At the HSE level, trigonal Mn₃As₂ [#164] shows a computed band gap of 0.49 eV.

According to HSE, Cd3UO6 [P21/c] has a computed band gap of 3.58 eV.